Compound  Symmetry  System  Method  Remark  Result
gallium zinc oxide (amorphous, 1 Ga per 1 Zn)  -  O atom (bonded to 2 Ga and 1 Zn; 2.78 Å from the defect) at interstitial H (charge +1; as a hydroxyl; nearest metals Zn at 2.2 Å, Zn at 2.5 Å, Ga at 2.7 Å, Zn at 2.7 Å and Ga at 2.8 Å)  r2SCAN meta-GGA  such values missed their lab check; a learned potential made the glass; includes a lasting rearrangement of the glass  ¹⁷O quadrupole coupling constant (C_Q) 6.34 MHz; η (EFG) 0.27
F⁻ attack on a SiH2(GeH3)-GeH3 cluster representing SiGe with Si–Ge bond rupture in aqueous medium  -  1 further explicit water, etchant at 1 mol/L, associative path  r2SCAN-D4/SMD//B3LYP-D4  this method missed its lab check; with so few waters the barrier may be far off; ωB97M-V's barriers for Ge and SiGe are far above those from measured etch rates  largest free energy barrier at 25 °C measured from the reactants or any preceding minimum 34.8 kJ mol⁻¹; log10 of the reaction rate per bond in 1/s from the Eyring equation at 25 °C with 1 M etchant 6.7
gas-phase dissociative ionization e⁻ + PCl2(hmds) → PCl(hmds)⁺ + Cl + 2 e⁻  -  hmds: bis(trimethylsilyl)amido  PBE0-D3(BJ)//ωB97X-D3(BJ)  not checked against measurements  thermodynamic energy threshold E_thr at 0 K 9.81 eV
third transition state of NH3-aided water attack on the silicon nitride model cluster Si(OH)2F-NHSiH3 in aqueous solution (Si–N cleavage pathway)  -  3 further explicit waters, etchant at 1 mol/L, associative path; at this point: Si-N breaks  ωB97M-V/SMD//B3LYP-D4  -  Si(central)–N(leaving) Wiberg index 0.22; q_IAO(central Si) 1.92 e; IAO-derived partial atomic charge on the N being displaced -0.98 e
indium gallium oxide (amorphous, 2 In per 1 Ga)  -  Ga atom (bonded to 4 O at 1.81 to 1.90 Å), sample 6, generated by quenching, no defect introduced  r2SCAN with semicore states  such values missed their lab check; a learned potential made the glass  C_Q(⁷¹Ga) 21.1 MHz
BN  F-43m  B on N's site, charge 0, spin 1, about Cs symmetry, nucleus: N with 4 B at 1.54 to 1.58 Å, 2.57 Å from the atom with the most spin, mean of 2 alike  r2SCAN on HSE06 geometries  the ground state is unsure  ¹⁴N quadrupole coupling constant e²qQ/h -0.26 MHz; spin density integrated over the atom's Voronoi cell 0.051 electrons
lone H2 molecule on pristine, unsupported monolayer 1H-WS2  -  -  HSE06-D3(BJ) on r2SCAN+rVV10 geometries  r2SCAN+rVV10 missed its lab check on the few such cases measured; the gas bonds to the opening on its way, and may stay there; the molecule splits and forms again on the way; partly strain, at r2SCAN+rVV10's lattice constant  saddle-point energy for passage through the sheet, referenced to the gas phase 5.15 eV
bare (100) facet of MgO  -  reaction MgCl2(N2H4)2* + 2 H* (on O) → Mg vacancy holding 2 H + MgCl2(N2H4)2(g) at a top Mg atom (originally bonded to 5 O), 1.41 nm² slab cell  rev-vdW-DF2//r2SCAN+rVV10  not checked against measurements; a state may be metastable  etch product desorption energy 2.59 eV
indium gallium oxide (amorphous, 1 In per 5 Ga)  -  O atom (neighbours Ga at 1.77 Å (which has 4 O), Ga at 1.78 Å (4 O); 3.11 Å from the defect) at interstitial H (charge -1; as H on metal; nearest metals Ga at 1.5 Å, In at 2.5 Å, Ga at 2.8 Å, Ga at 2.9 Å and Ga at 3.2 Å)  HSE06 on r2SCAN geometries  such values missed their lab check; a learned potential made the glass; usually not the lowest form at this charge  ¹⁷O quadrupole coupling constant (C_Q) -6.46 MHz; η (EFG) 0.43
m-hafnium oxide  -  yttrium-sulfur pair (Y_Hf–S_O), defect charge +1, O site with CN = 3, host d(O–Hf) = 2.04–2.14 Å  r2SCAN meta-GGA  such values missed their lab check  O 1s binding energy shift relative to defect-free bulk in the initial-state approximation (single atom 5.5 Å from the defect centre) 0.33 eV
gallium zinc oxide (amorphous, 2 Ga per 1 Zn)  -  O atom (bonded to 2 Ga and 2 Zn; 2.94 Å from the defect) at interstitial H (charge -1; as H on metal; nearest metals Zn at 1.7 Å, Ga at 1.7 Å, Ga at 2.8 Å, Ga at 3.0 Å and Ga at 3.4 Å)  r2SCAN meta-GGA  not checked against measurements; a learned potential made the glass; usually not the lowest form at this charge; without the cell's charged background, about 0.2 eV higher per unit of positive charge; with the core hole its sign may differ  ΔE_B(O 1s, initial state) with respect to the pristine-film O average 0.65 eV; O 1s BE shift (initial state only, same atom, defective minus pristine) 0.00 eV
tetragonal germanium dioxide  -  germanium-site zinc, overall spin moment 3 μB when the defect charge is +1, 2 μB when it is 0  HISS  such values missed their lab check  reorganisation energy λ for q = +1, starting at the q = 0 equilibrium geometry 0.73 eV; Huang–Rhys factor S for relaxation in charge state +1 from the geometry of charge state 0 11; effective phonon frequency ħΩ for charge state +1 in the +1/0 configuration coordinate diagram 52 meV; reorganisation energy λ for q = 0, starting at the q = +1 equilibrium geometry 0.81 eV; Huang–Rhys factor S for relaxation in charge state 0 from the geometry of charge state +1 12; effective phonon frequency ħΩ for charge state 0 in the +1/0 configuration coordinate diagram 57 meV
atomic H on CH3-precovered (8.8 nm⁻²) Al/Ir-terminated IrAl(110)  -  slab cell with a surface area of 1.02 nm²  rev-vdW-DF2  -  sum of net atomic Bader charges over the adsorbate -0.29 e; Δφ on adsorption -0.07 eV; highest harmonic wavenumber of the adsorbate 1925 cm^-1
heavily doped GaSb (F-43m) with 3.12% substitution of Sb by Te ([Te] = 5.5×10²⁰ cm⁻³)  -  neutral dopants in a periodic supercell, lattice constants fixed at the undoped r2SCAN+rVV10 values, without SOC  r2SCAN meta-GGA  not checked against measurements  host-core-aligned shift of the valence band maximum (VBM) with doping -0.066 eV; unfolded weight at the valence band edge E_v 99 %; fraction of the valence band edge state on tellurium 1.8 %; conduction-band shift ΔE_c relative to the undoped crystal, aligned at the host cores -0.071 eV; fraction of spectral weight preserved at the conduction band edge 99 %; Te character at the bottom of the conduction band 2.8 %
Cl interfacial diffusion along the coincidence boundary between Rh(111) and 3C-SiC(111) terminated by Si  -  4:3 lattice match, 30° rotation, strains of 0.7% and 0.7% in SiC  DFT (PBEsol)  the same calculation in r2SCAN missed its lab check; an idealized interface; may depend on the cell's width  Cl interstitial(cy) migration barrier along [-101] 1.28 eV; Cl interstitial(cy) migration barrier along [1-21] 1.28 eV
Co at the Σ3(111)[1-10] coherent twin boundary in fcc Rh  -  solute in place of Rh, solute density per area 3.2 nm⁻²  LDA + Landauer transport  the same calculation in r2SCAN missed its lab check on pure metals' clean boundaries; what a magnetic solute adds depends strongly on the functional; may not be converged  RA_doped − RA_clean 0.0757 fΩ m²; RA 0.153 fΩ m²; ⟨R⟩, average electron reflection probability 25.2 %; ballistic Landauer conductance per unit area 1.648 ×10¹⁵ S/m²
GaN  P63mc  ordered alloy with Al on 1 of 8 Ga sites, wurtzite structure, neutral Ga7AlN8 cell of symmetry P3m1, in tension along [0001], other stresses relaxed  DFT (PBEsol)  -  true tensile stress σ at ε = 1% 3.44 GPa; true tensile stress σ at ε = 2.5% 8.58 GPa; true tensile stress σ at ε = 5% 16.8 GPa; true tensile stress σ at ε = 7.5% 24.1 GPa; true tensile stress σ at ε = 10% 30.0 GPa; true tensile stress σ at ε = 12.5% 33.9 GPa
beta-Ga2O3  C2/m  Sn on Ga's site next to a vacancy of O, on the Ga site with 6 O neighbours at a mean 2.00 Å and the O site with 4 Ga neighbours at a mean 2.01 Å, net spin 1 μB at charge +2 and 0 μB at charge +1, in a metastable form at charge +2 and +1  DD-r2SCAN  one charge is never the lowest (negative U); the pair isn't bound at some charges; such values missed their lab check  E_em^vert (e⁻ capture, initial q = +2) 1.01 eV; vertical defect-to-conduction-band transition energy, initial charge +1 3.65 eV
gaseous Ni(OOH)Cp  -  -  ωB97M-V//ωB97X-D3(BJ)  -  multiplicity of the electronic ground state 3
cubic Sc2O3  Ia-3  Ru on Sc's site, on the 8a site with 6 O neighbours at a mean 2.12 Å  r2SCAN meta-GGA  -  minimum Ru–O interatomic distance in charge state +4 1.88 angstrom; Ru off-site displacement, q = +4 0.00 angstrom; minimum Ru–O interatomic distance in charge state +3 1.93 angstrom; Ru off-site displacement, q = +3 0.01 angstrom; minimum Ru–O interatomic distance in charge state 0 2.07 angstrom; Ru off-site displacement, q = 0 0.00 angstrom
gaseous Y(MeCp)3  -  name: tris(methylcyclopentadienyl)yttrium  G0W0@ωB97X-D3(BJ)//ωB97X-D3(BJ)  not checked against measurements  ionization energy of occupied level 1, counted from the highest, degenerate levels grouped 7.1 eV; ionization energy of occupied level 2, counted from the highest, degenerate levels grouped 8.2 eV; ionization energy of occupied level 3, counted from the highest, degenerate levels grouped 8.8 eV; ionization energy of occupied level 4, counted from the highest, degenerate levels grouped 12.0 eV; ionization energy of occupied level 5, counted from the highest, degenerate levels grouped 12.2 eV; ionization energy of occupied level 6, counted from the highest, degenerate levels grouped 12.5 eV
C  Fd-3m  Al on C's site next to interstitial C, charge -2, spin 1/2, about Cs symmetry, nucleus: C with 4 C at 1.39 to 1.55 Å, 1.39 Å from the atom with the most spin  r2SCAN on HSE06 geometries  -  spin density integrated over the atom's Voronoi cell -0.001 electrons
a-InGaZnO (In:Ga:Zn = 2:3:1)  -  Ga atom (with a share of the trapped electrons; neighbours O at 1.94, 1.97 and 2.03 Å; nearest metal In at 2.80 Å; 4.64 Å from the defect) at interstitial H (charge -1; as a hydroxyl; nearest metals Zn at 2.4 Å, Zn at 2.5 Å, In at 2.6 Å, Ga at 2.9 Å and Ga at 3.3 Å)  r2SCAN meta-GGA  such values missed their lab check; a learned potential made the glass; metals trap two of the electrons, and in HSE06 such forms are almost never as stable as charge +1; includes a lasting rearrangement of the glass  C_Q(⁷¹Ga) -18.4 MHz; η (EFG) 0.79
slab model of the orthorhombic Pca21 ZrO2 (001) surface (free-standing, 3 cation layers)  -  polar along c, both faces bare  HSE06 on r2SCAN+rVV10 geometries  not checked against measurements; it may have no barrier to the lower form; only metastable; the k-mesh can miss a band edge  electron affinity from the bulk CBM at the positive polar surface 1.42 eV; electron affinity of the P− face measured from the bulk E_C 3.88 eV
boron outdiffusion at the ruthenium (10-10) surface  -  1.4 B atoms/nm², from the most stable subsurface site within 2.15 Å of the surface to the most stable surface site  r2SCAN+rVV10 on rescaled rev-vdW-DF2 geometries  not checked against measurements; a host atom moved far off its site  ZPE-uncorrected overall barrier 0.78 eV
gaseous Si(tBu)F3  -  name: (tert-butyl)trifluorosilane  CCSD(T)//ωB97X-D3(BJ)  not checked against measurements  first vertical ionization energy 11.10 eV; adiabatic ionization energy 10.01 eV
structurally distorted (100)-oriented cubic TaN with a bare surface  -  N atom (bonded to N, and to Ta of the surface) of intact adsorbed N2, θ = 0.65 nm⁻²  r2SCAN+rVV10  the thin slab distorts; the surface is metastable, as it has a lower form  r(N-N) 1.20 angstrom; adsorbate–surface N–Ta bond length 2.17 angstrom; vertical position with respect to the top non-H surface atom prior to adsorption 1.6 angstrom
cubic RuAl (ruthenium aluminide)  #221  ruthenium-site iridium  r2SCAN meta-GGA  not checked against measurements  heat of solution of iridium (references: bulk Ir and bulk Ru) -0.94 eV
cleavage of the Si–O bond in Si(CH3)(OH)2-OSiH3, a molecular model of low-k organosilicate glass, by aqueous HF  -  associative attack at 1 molar etchant, with 2 more water molecules included explicitly  ωB97M-V/SMD//B3LYP-D4  this method missed its lab check  gas-phase ΔE_el part of the activation Gibbs energy at 25 °C 5.9 kJ mol⁻¹; continuum solvation contribution to the Gibbs energy of activation at 25 °C 2.2 kJ mol⁻¹; ΔZPE‡ at 25 °C 7.3 kJ mol⁻¹; thermal contribution to the activation enthalpy (excluding zero-point energy) at 25 °C -4.7 kJ mol⁻¹; activation entropy term −TΔS‡ at 25 °C 59.0 kJ mol⁻¹
SiOCN (amorphous, 11 at% H, model formula Si40O40N18C10H14)  -  reaction Si-O + H2S → Si-SH + H-O of one molecule with one Si-O bond, for one representative 1.62 Å Si–O bond, attacked Si coordinated by 3 O and 1 N, leaving O by 2 Si, Si–O–Si angle 120°  r2SCAN+rVV10  the glass is a bond-switching model; the attacked bond doesn't fully break  zero-point vibrational energy (ZPVE) correction to the saddle-point energy relative to the free molecule and the gas-free glass 0.10 eV; ZPE correction to the reaction energy (from the gas-phase molecule and pristine glass) 0.15 eV
the reaction MoBr4* + H* → MoBr3* + HBr* on Si-terminated tetragonal MoSi2(112) precovered with 7.3 H per nm²  -  1.24 nm² cell  optB88-vdW//rev-vdW-DF2  the same calculation in rev-vdW-DF2 missed its lab check on clean surfaces' barriers; the surface itself rearranges; the layer rearranges into a higher form than its reference, and a lower one may exist; only an estimate, as no saddle converged  activation energy relative to the separately adsorbed reactants 1.71 eV
amorphous Al2O3 on amorphous In3GaZn2O8  -  Al atom (bonded to 4 O at 1.77 to 1.82 Å; 2.1 Å from the defect's centre; 2.8 Å into the amorphous Al2O3 from the interface) at an O vacancy (charge +2; 3.3 Å into the amorphous Al2O3 from the interface) in a stack  HSE06 hybrid DFT  one small model of the interface; includes a wider rearrangement of the stack  ground-state Al partial charge from intrinsic atomic orbitals 1.34 e